First-principles data

compound  symmetry  case  method  remark  result
Fe3CoPd3Ni5  Pmm2, #25  -  GGA-PBE  -  density 9.380 g/cm³; mean distance to the nearest neighbour 2.546 Å; lattice constant a 3.661 Å; lattice constant b 3.703 Å; lattice constant c 10.96 Å; mean distance from the Pd site to its 12 nearest neighbours 2.621 Å
MgZnO2  P-6m2  +1.6% uniaxial strain along [0001]  PET-OMAD-S (machine-learned potential)  -  energy relative to the unstrained cell 1.389 meV/atom; uniaxial stress, positive in tension 2.416 GPa
Co2Si  Fm-3m  spins alternating (110) planes  r²SCAN  doubtful  density of states within about 0.4 eV of the Fermi level 1.156 states/eV per atom
SnZnO2  C2/m  -  GGA-PBEsol  -  density of states within about 0.2 eV of the Fermi level 0.128 states/eV per atom
manganese gallium sulfide  -  2D form  PW91  -  density of states within about 0.2 eV of the Fermi level 0.286 states/eV per atom; spin polarisation near the Fermi level 14.60 %; largest spin moment on one atom 3.889 μB
MgFeO2  R-3m  -  PET-OMat-S (machine-learned potential)  -  volume 10.1 Å³/atom
ordered Hf0.5Zr0.5N  C2/m, #12  -  PET-OMAD-S (machine-learned potential)  -  lowest optical phonon at the zone centre (negative if imaginary) 90.55 cm⁻¹
Au2AlPbO4  P-6m2, #187  +2% biaxial strain in the (0001) plane  PET-OMat-S (machine-learned potential)  -  volume 14.6 Å³/atom
YScAlN3  P3m1  -  r²SCAN  -  lowest optical phonon at the zone centre (negative if imaginary) 145.9 cm⁻¹; mean electronic relative permittivity 8.062; long-wavelength refractive index (mean over directions) 2.839
ordered Ge0.0625Si0.9375  Amm2, #38  +1% biaxial strain in the (010) plane  optB88-vdW  doubtful  mean electron effective mass 0.28 m_e
TaNO  C2/m  +2% biaxial strain in the (001) plane  GGA-PBEsol  -  energy relative to the unstrained cell 15.59 meV/atom; mean in-plane stress, positive in tension 9.265 GPa
Cd3HgZn2Se6  Cm, #8  -  r²SCAN  -  calculated smallest direct gap 0.791 eV
Na6CS  P-6m2, #187  -  MACE-MPA-0 (machine-learned potential)  -  elastic constant C44 8.90 GPa
Mg3GeO4  Cm, #8  -  vdW-DF-cx  doubtful: it includes the strain energy of another functional's geometry  formation energy -2.46 eV/atom
CdAlS2Cl  P2/m, #10  -  PBEsol+D3(BJ)  -  hole mass (harmonic mean over directions) 0.831 m_e
RhCo4Ag  P-6, #174  +3% biaxial strain in the (10-10) plane  GGA-PBE  -  volume 13.2 Å³/atom